{"formula": "alpha-Al2O3", "case": "complex of a Ge substitutional on Al and a Mg substitutional on Al, charge +1, spin 1/2, about C1 symmetry, nucleus: O with 4 Al at 1.86 to 1.97 Å, 2.45 Å from the atom with the most spin", "xc": "DD-PBE0 on HSE06 geometries", "remark": "HSE06, which gave the structure, may spread the hole too far", "isotropic hyperfine interaction with the oxygen-17 nucleus [MHz]": -10.4, "uniaxial hyperfine constant b of the oxygen-17 nucleus (A∥ = a + 2b) [MHz]": -12.4, "¹⁷O quadrupolar coupling constant C_Q [MHz]": 2.55, "∫(ρ↑ − ρ↓) dV over the atom's Voronoi cell [electrons]": 0.067}
{"formula": "monoclinic HfO2", "sg": "P21/c", "case": "C on O's site next to Ti on Hf's site, charge -1, spin 1/2, on the O site with 4 Hf at a mean 2.20 Å, about C1 symmetry, nucleus: O with 3 Hf at 2.11 to 2.18 Å and 1 Ti at 2.31 Å, 2.55 Å from the atom with the most spin", "xc": "r2SCAN on HSE06 geometries", "remark": "this charge is never the stable one; in a test radical the isotropic part was over 25% off the all-electron value", "isotropic hyperfine interaction with the oxygen-17 nucleus [MHz]": -30.3, "uniaxial hyperfine constant b of the oxygen-17 nucleus (A∥ = a + 2b) [MHz]": -10.3}